Calculated properties

Fr2HfF6 (francium hafnium fluoride) (P-3m1) by r2SCAN → calculated band gap 7.79 eV
γ-MgH2 (Pbcn), started as Pca21 by HSE06 → calculated band gap 4.74 eV
ZrTa3Nb4 (P4/mmm) by HISS → calculated band gap 0.00 eV
tetragonal AgGaS2, +1.5% (110) biaxial strain by DD-r²SCANH → calculated band gap 2.53 eV; vs measured: unstrained AgGaS2 (I-42d): band gap = 2.7 eV
ordered Cs0.2K0.8Cl (Immm), in the CsRb4Cl5 lattice by HSE06 → calculated band gap 5.91 eV
rock-salt BaPo by HSE06 → calculated band gap 2.07 eV
Nb-Pt compound NbPt (P4/mmm) by PBEsol+SOC → calculated band gap 0.00 eV; vs measured: NbPt (phase not stated): band gap = 0 eV (a metal, no gap)
Ni-Al compound Ni2Al (I4/mcm), at p = 8 GPa by HSE06 → calculated band gap 0.00 eV